First-principles data

| formula | space group | case | functional | ionization potential [eV] |
|---|---|---|---|---|
| BiSbSe2Te | R3m, No. 160 | isolated sheet, 1 monolayer | r2SCAN+D3(BJ) | 5.80 |